formula, space group, method, DOS at the Fermi level [per eV per atom]
actinium zinc aluminum silicide (AcZn₂AlSi), "Imm2, No. 44", DFT (r2SCAN), 0.24